Computed values

* hcp-Ru (21-31) twin boundary (solute: H), areal solute density 1.07 atoms/nm²: RPBE (remark: the same calculation in r2SCAN missed its lab check) segregation energy at the most favorable segregation site, referenced to the lowest-energy bulk Ru site (negative means segregation is favorable) -0.37 eV